First-principles data

## WMoS4, two-dimensional (2D) nanosheet
HSE06 hybrid DFT results
E_vac − E_CBM: 4.1 eV

## In6TeS5, two-dimensional (2D) nanosheet, +1.5% uniaxial strain along a shortest lattice vector, other dimensions held
DFT (PBEsol) results
remark: doubtful
E_vac − E_CBM: 4.5 eV

## GeS, sheet, on the lattice of SnS
DFT-LDA results
E_vac − E_CBM: 3.9 eV

## PbSb2Se2Te2, two-dimensional (2D) nanosheet
DFT (PBE) results
remark: doubtful
E_vac − E_CBM: 5.4 eV

## WMoTe4, two-dimensional (2D) nanosheet
DFT (PBEsol) results
E_vac − E_CBM: 3.7 eV

## WSSe, two-dimensional (2D) nanosheet, +1.5% biaxial strain in its plane
MS2 results
remark: doubtful
E_vac − E_CBM: 4.3 eV

## SnBiSbSe4, two-dimensional (2D) nanosheet
DFT-LDA results
remark: doubtful
E_vac − E_CBM: 5.2 eV

## PbSe, two-dimensional (2D) nanosheet, on the lattice of SnSe
DFT (PBE) results
E_vac − E_CBM: 3.1 eV

## SnO2, two-dimensional (2D) nanosheet
HSE06 hybrid DFT results
E_vac − E_CBM: 5.4 eV

## WSeTe, sheet, +1.2% biaxial strain in its plane
HSE06@PBE results
remark: doubtful
E_vac − E_CBM: 3.8 eV

## MoSe2, two-dimensional (2D) nanosheet, -1% biaxial strain in its plane
DFT (PBE) results
E_vac − E_CBM: 3.7 eV

## AlN, two-dimensional (2D) nanosheet, -1.6% biaxial strain in its plane
rev-vdW-DF2 results
E_vac − E_CBM: 2.6 eV

## InBr, two-dimensional (2D) nanosheet
DFT-LDA results
E_vac − E_CBM: 3.0 eV

## As2Se3, two-dimensional (2D) nanosheet
r2SCAN meta-GGA results
remark: doubtful: it relaxed to a cell whose proportions differ from the given one's by over 8%
E_vac − E_CBM: 3.6 eV

## GeBi2Te4, two-dimensional (2D) nanosheet
DFT (PBEsol) results
remark: doubtful
E_vac − E_CBM: 4.8 eV

## WMoSe2Te2, two-dimensional (2D) nanosheet
r2SCAN meta-GGA results
remark: doubtful
E_vac − E_CBM: 4.6 eV

## SnGeSb4Te8, two-dimensional (2D) nanosheet
DFT (PBE) results
E_vac − E_CBM: 4.1 eV

## Bi4Sb2Te9, two-dimensional (2D) nanosheet
HSE06 hybrid DFT results
E_vac − E_CBM: 4.3 eV

## GeSe2, sheet, on the lattice of HfSe2
DFT (PBEsol) results
E_vac − E_CBM: 5.9 eV

## HfZrSnS6, sheet, +2.4% biaxial strain in its plane
HSE06 hybrid DFT results
E_vac − E_CBM: 5.9 eV

## BiSbS3, two-dimensional (2D) nanosheet, on the lattice of BiSbSe3
HSE06 hybrid DFT results
remark: doubtful
E_vac − E_CBM: 5.6 eV

## SnBi2Te4, two-dimensional (2D) nanosheet
HSE06@PBE results
E_vac − E_CBM: 4.1 eV

## GeSe, two-dimensional (2D) nanosheet, +0.5% biaxial strain in its plane
r2SCAN meta-GGA results
E_vac − E_CBM: 3.2 eV

## Mo2S3Se, two-dimensional (2D) nanosheet, +0.5% biaxial strain in its plane
DFT (PBEsol) results
remark: doubtful
E_vac − E_CBM: 4.3 eV